Simulation summary

GGA-PBEsol gives tetragonal Al₂BiP (I4̄2d, no. 122) a hole conductivity effective mass (directional harmonic mean) of 0.200 m₀.
LDA+U predicts that monoclinic La₂Si₂O₇ (lanthanum pyrosilicate) (C2/m, no. 12) has a hole conductivity effective mass (directional harmonic mean) of 1.234 m₀.
GGA-PBEsol gives cubic CdCl₆Cs₂Sr (Fm3̄m, no. 225) (remark: doubtful) a hole conductivity effective mass (directional harmonic mean) of 1.752 m₀.
r²SCAN-L gives monoclinic AsB₂Ga₂P₃ (Pm, no. 6) a hole conductivity effective mass (directional harmonic mean) of 0.340 m₀.